{"formula": "Ag2BiPSr2", "sg": "P3m1", "xc": "DFT-HSE06", "calculated band-gap energy [eV]": 0.00}
{"formula": "Al2Cu5Ga(100) slab", "sg": "I4/mmm", "case": "film thickness 10.5 Å", "xc": "PET-OMAD-S (machine-learned potential)", "surface energy σ [J/m^2]": 1.04}
{"formula": "β-As2Co2O7(110) slab", "sg": "C2/m", "case": "film thickness 14.9 Å", "xc": "DFT-r2SCAN", "largest local spin magnetic moment μ_spin [Bohr magnetons]": 2.674}
{"formula": "Au6In2Pd", "sg": "C2/m", "xc": "SevenNet-l3i5 (machine-learned potential)", "bulk modulus B0 [GPa]": 115}